DFT (r2SCAN) predicts that the (1 0 0) surface plane of Ag2 Al1 (C2/m) (t_film = 9.9 Å) has a workfunction of 4.3 eV.
SevenNet-0 (machine-learned potential) predicts that a neutral O vacancy (site 4 of 6) in CdZnO2 (P3m1) (36-atom cell, from the pure elements) has a formation enthalpy of 3.8 eV.
HSE06+D3(BJ) gives S substituting for Te (next to 3 In) in In3GaTeSe3 (Cm) (1 in 6) a computed largest gap near EF of 0.905 eV and a computed energy gap between occupied and unoccupied states of 0.905 eV.
r2SCAN+SOC gives Ag1 Ba1 Cu1 Se2 (Cmme) a formation energy from the elements of -1.0 eV atom⁻¹.
r2SCAN+rVV10 predicts that Cu(Ni) (11-fold site) in Ge4 Hf1 Ni6 (P6̄m2) (1 of 18 replaced) has a substitutional energy of 0.7 eV.
DFT (r2SCAN) predicts that Ag1 Au3 Mg2 Y2 (I4mm) has an isotropic aggregate VS of 1.824 km s⁻¹ and an elastic Debye temperature θD of 222.2 K.
r2SCAN+SOC gives V(N)[0] (next to 1 Ti and 5 Zr) in N4 Nb1 Ti1 Zr2 (P4mm) (simulation box of 32 atoms) a density of states within about 0.4 eV of the Fermi energy of 0.396 states/eV per atom.
hybrid DFT (HSE06) gives the (112̄0) surface plane of ordered Sr₀.₅Ca₀.₅CuP (P3̄m1) (t_film = 8.0 Å) a computed direct band gap of 1.344 eV.
optB88-vdW predicts that Ta5Au (Cmmm) has a density of states within about 0.4 eV of the Fermi energy of 0.919 states/eV per atom.
N12 gives Si(P) in chalcopyrite ZnSnP₂ (1 of 16 replaced) a computed largest gap near EF of 0.773 eV and a computed energy gap between occupied and unoccupied states of 0.000 eV. When undoped ZnSnP2 (I-42d) is measured, the band gap is 1.66 eV.
DFT (PBEsol) predicts that the (010) surface of Cr4N (Fdd2) (9.2 Å film) has a workfunction of 3.8 eV.
DFT (PBEsol) predicts that the (1 0 0) surface plane of Al1 Ca1 Si1 (I4₁md) (t_film = 6.3 Å) has a mean nearest-neighbor separation of 2.657 Å, a vertical distance between the film's topmost and bottommost nuclei of 4.623 Å and a minimum atomic pair distance r_min of 2.417 Å.
DFT (r2SCAN) predicts that Ag4 Ga3 (Cm) has a lattice parameter a of 5.116 Å, a cell parameter along the b axis of 2.975 Å, a c lattice constant of 15.80 Å, a crystal density of 8.898 g/cm^3, a mean nearest-neighbor separation of 2.796 Å and a mean Ga–neighbor distance (12 nearest neighbors) of 2.878 Å.
optB88-vdW gives the (1 0 0) surface plane of Ru1 Zr5 (C2/m) (t_film = 10.2 Å) a workfunction of 3.0 eV.
DFT-LDA predicts that the (101̄0) surface plane of Se1 Te2 Zn3 (P6₃mc) (t_film = 7.2 Å) has a CBM depth below vacuum of 3.8 eV.
DFT (PBEsol) predicts that Ni(Fe) in Al2 Fe1 Rh3 (P4/mmm) (1 of 4 replaced) has a substitutional energy of 0.1 eV.